DFT results

the second transition state in the aqueous oxidation of the Si-B bond of SiH2(OH)-BH3⁻ (a cluster model of boron-doped silicon) by H2SO5 (3 further explicit waters, etchant at 1 mol/L, its parts already together, multistep oxidation; at this point: Si-O forms and H transfer) was studied in ωB97M-V/SMD//B3LYP-D4, where its Wiberg index of the scissile Si–B bond to the leaving group equals 0.36, its central Si atomic charge (IAO) equals 1.24 e, its leaving B atom charge (IAO) equals -0.39 e and its bond order (Wiberg) of the nascent Si–O bond equals 0.29.